DFT results

Compound	Case	Method	Remark	Result
Mo(110), with half a layer of O in threefold hollows (2×1)	one impact of a neutral 15 eV Ar atom, incident along the normal, aimed at a point 0.1 Å from the highest Mo atom, on a line that passes 1.77 Å from O 1.1 Å above the top and 1.78 Å from O 1.1 Å above the top, slab at 0 K	r²SCAN molecular dynamics	one trajectory, not a mean	kinetic energy of the atoms that stay (at the run's end, after 334 fs) 2.99 eV; gain in potential energy (at the run's end, after 334 fs) 4.80 eV; energy carried off by the damping that stands for the surrounding solid (at the run's end, after 334 fs) 1.82 eV
Si3N4 (amorphous, with F and NH, rearranged)	one impact of a neutral 25 eV Br atom, θ = 0°, impact point 0.1 Å from the uppermost Si atom, impact parameter 0.69 Å to an F at +0.6 Å and 0.10 Å to an Si at −0.8 Å relative to the top, Ts = 0 K	r²SCAN molecular dynamics	one trajectory, not a mean; a learned potential made the glass	kinetic energy of the atoms that stay (at the run's end, after 238 fs) 7.93 eV; gain in potential energy (at the run's end, after 238 fs) 12.46 eV; energy carried off by the damping that stands for the surrounding solid (at the run's end, after 238 fs) 4.91 eV
bare GaN(10-10)	one impact of a neutral 15 eV Ar atom, incident along the normal, on a line that passes 1.79 Å from N at the top and 1.80 Å from Ga 0.3 Å below the top, slab at 0 K	r²SCAN molecular dynamics	one trajectory, not a mean	kinetic energy of the atoms that stay (at the run's end, after 218 fs) 5.42 eV; gain in potential energy (at the run's end, after 218 fs) 4.82 eV; energy carried off by the damping that stands for the surrounding solid (at the run's end, after 218 fs) 0.77 eV